WCrB₆ (R3m) by DFT (r2SCAN) (remark: the magnetic order is undecided) → net spin moment 0.01 μ_B/atom
CaLuPt₂ (Pm3̄m) by DFT (r2SCAN) → net spin moment 0.00 μ_B/atom
Ge, doped with 10^19.75 cm⁻³ Ga, grown at 900 °C by VASP (PBEsol with hybrid band edges) (remark: in holes, at the solubility limit) → doping limit in cm⁻³ (log10) 20.67
MnAl12 (Im-3) by DFT (r2SCAN) → mean atomic volume 15.9 Å3/atom
LiCoN (Pmma) by r2SCAN+rVV10 → density 4.21 g/cm³, E_hull (compound itself excluded from the hull) 102 meV/atom, cohesive energy of the solid 4.00 eV atom⁻¹, density of states at the Fermi level 0.11 per eV per atom
NaPt₃P (100) surface (P4/nmm) by DFT (r2SCAN) → surface energy per unit area 1.26 J/m^2
B2 YZn by r2SCAN+rVV10 → net spin moment 0.00 μ_B/atom
GaN: GaN with 3 N removed, in charge state +2, structure 45a7e7 by our DFT code (PBEsol) → E − E_start -0.17 eV
Pt₃Pd/Ir(111) (ε = +0.8%, T = 90 °C) by RPBE → center of the d band -2.53 eV, minimum energy change for swapping with a second-layer atom 0.67 eV
orthorhombic nickel germanide (011) surface by learned potential, on a structure that it relaxed and DFT didn't → machine-learning force field (MLFF) adsorption energy ΔE_ads of H at a geometry relaxed only with the MLFF -0.22 eV, machine-learning force field (MLFF) adsorption energy ΔE_ads of O at a geometry relaxed only with the MLFF 0.62 eV, E_ads(H) − E_ads(O) from an MLIP (MLIP-relaxed structure, no DFT relaxation) -0.84 eV
orthorhombic CsPbCl3 (Pnma) by G₀W₀@r2SCAN → calculated G₀W₀ gap 4.34 eV
BeAu₂I₄ (I4₁/a) by r2SCAN+rVV10 → ΔH_f -0.25 eV atom⁻¹
zircon-type thulium vanadate by DFT (r2SCAN) → ΔH_f -3.33 eV atom⁻¹
Ni3Al2Si (Cmcm) by DFT (r2SCAN) → ΔH_f -0.59 eV atom⁻¹
tetragonal lithium indium oxide by r2SCAN+rVV10 → ΔH_f -2.00 eV atom⁻¹
20-nm-thick silicon film containing 1×10²¹ arsenic atoms/cm³ on a wafer with 1×10¹⁷ gallium atoms/cm³ after heat treatment at 1150 °C for 0.05 seconds by our DFT code (PBEsol) → junction shift due to drive-in 3.28 nm, sheet rho 332 Ω/sq, junction abruptness 0.312 nm/decade, surface concentration of electrically active dopant 16.9 10¹⁹ cm⁻³
Hf₄NS (P6₃/mmc), compare: mixture by PBEsol against the same mixture → PBEsol decomposition energy ΔE_decomp (compound minus competing-phase mixture) 27 meV/atom
CaMo6S8 (R-3) by DFT (r2SCAN) → density 5.17 g/cm³, E_hull (compound itself excluded from the hull) -17 meV/atom, cohesive energy of the solid 5.00 eV atom⁻¹, density of states at the Fermi level 0.68 per eV per atom
SrPbTi₂O₆ (R3) by DD-r2SCANH with spin-orbit coupling → smallest vertical gap relative to the band gap E_g, both from DD-r2SCANH 0.20 eV
4H-SiC, doped with 10^19.3 cm⁻³ Al, grown at 1750 °C with anion share 1 by HSE06 defect energies in mass action → log₁₀ of the hole density in cm⁻³ 18.10, base-10 logarithm of the compensating charge per cubic centimeter 15.11, chemical-potential supersaturation -0.314 eV
InTiSeBr₅ (Pc) by hybrid DFT (HSE06) → calculated minimum direct band gap 2.31 eV
Th₃Sn (111) surface (Pm3̄m) by DFT (PBE) → surface energy per unit area 1.01 J/m^2
GaSb, doped with 10^19.7 cm⁻³ Zn, grown at 700 °C with anion share 0.5 and 10^−2.5 bar of hydrogen, annealed at 375 °C by our DFT code (r2SCAN) (remark: in holes, at the solubility limit) → doping limit in cm⁻³ (log10) 20.72
Be₂AsI (P3̄m1) by HSE06+D3 → ΔH_f -0.17 eV atom⁻¹